crystal & case & functional & remark & titanium 2p3/2 electron binding energy below the Fermi level after calibration against a single experimental peak [eV] \\
\hline
bare C54-TiSi2(001) & surface Ti atom (bonded to 8 Si, and to Cl of the adsorbate; 0.1 Å above the adsorbate-free surface's top heavy atom; one of 3 alike) beside intact adsorbed BCl3, coverage 0.64 per nm² & r2SCAN ΔSCF on r2SCAN+rVV10 geometries & its lab check passed, but had no case like this; the thin slab distorts; the surface is metastable, as it has a lower form; its calibration, in a metal, may not carry over & 454.02 \\
pristine TiN(100) & surface Ti atom (bonded to 5 N, and to O of the adsorbate; 0.2 Å above the adsorbate-free surface's top heavy atom) beside intact adsorbed OH, adsorption density 0.86 nm⁻² & PBEsol ΔSCF on r2SCAN+rVV10 geometries & its lab check passed, but had no case like this; its calibration, in a metal, may not carry over & 455.49 \\